Calculated properties

formula; system; theory; remark; ΔEB(Al 2p) relative to the perfect crystal [eV]; initial-state term of ΔEB(Al 2p) (defective minus perfect crystal) [eV]; screening contribution to the Al 2p binding-energy shift with respect to the pristine crystal [eV]
corundum (aluminum(III) oxide); zinc–vacancy complex (ZnAl–VO), charge +1, atom: Al with 5 O at 1.79 to 1.94 Å, 2.1 Å from the defect; r²SCAN ΔSCF; such values missed their lab check, which had only other elements; 0.73; 0.75; -0.02